[HSE] Sc3P in Pnma, hafnium-for-scandium substitution (3-fold site), 1 in 24: density of states within about 0.4 eV of the Fermi level = 0.542 states/eV per atom
[HSE] Ba2Mg6Sn3 in P-62m: density of states within about 0.4 eV of the Fermi level = 0.301 states/eV per atom
[HSEsol] SrPb4Se5 in Immm, (010) surface, 9.2 Å film: theoretical band gap = 1.6 eV
[B3PW91] RuOsTe2Se2 in C2 (remark: doubtful: it includes the strain energy of another functional's geometry): energy of mixing from OsTeSe and RuTeSe in the P2/m structure = -0.126 meV/atom
[PET-OMAD-S (machine-learned potential)] PdPt5B4 in C2: shear modulus (Hill average) = 81.22 GPa, Young's modulus (Hill average) = 219.6 GPa, highest zone-centre vibration of the computed cell = 595.6 cm⁻¹, energy of mixing from Pt3B2 and Pd3B2 in the R-3c structure = -7.286 meV/atom, Poisson's ratio (Hill average) = 0.352, longitudinal speed of sound in a polycrystal = 4.787 km/s
[AM05] FeVO4 in Imma, F substituting for O (next to 1 V), 1 in 16 (remark: doubtful: the moment doesn't fit the electron count, so bands are partly filled on this k-mesh): net spin moment of the cell = 0.543 μB, largest spin moment on one atom = 3.786 μB
[HSE] ZrNbNiP in P21/m, (0 1 0) slab, 8.9 Å film: work function = 3.7 eV
[rVV10] RbO8 in P4/mmm, neutral Li interstitial, 36-atom cell: density of states within about 0.4 eV of the Fermi level = 0.512 states/eV per atom
[OFR2] NbCoTe2 in Cmce, free-standing 2D crystal, 2 layers: density of states within about 0.2 eV of the Fermi level = 0.809 states/eV per atom
[PET-OMAD-S+D3(BJ) (machine-learned potential)] Bi3SbS2Te4 in Pm: formation energy = -0.3 eV/atom
[HSE] rock-salt gallium(III) nitride, (1 1 0) slab, 4.5 Å film: work function = 4.8 eV [measured: GaN (P63mc): work function 4.1 eV]
[EAM (force field)] inverse Heusler Fe2CoAl: volume = 12 Å³/atom
[DD-r²SCANH] K2Na2SSe in P4mm, neutral sulfur monovacancy, 48-atom cell (remark: doubtful): theoretical widest gap near the Fermi level = 2.417 eV
[GGA-PBEsol] stannite Cu2HgSiTe4 in I-42m, (100) surface, 12.2 Å film: ionization potential = 4.7 eV
[HSE] BaPb2Nb2O8 in R3m (remark: doubtful: the cell and its end members may not have kept one structure): energy of mixing from Ba3Nb2O8 and Pb3Nb2O8 in the R-3m structure = -7.302 meV/atom
[HSE] Al6NAsSb4 in C2, neutral antimony monovacancy (site 4 of 4), 36-atom cell: theoretical gap between filled and empty levels = 0.000 eV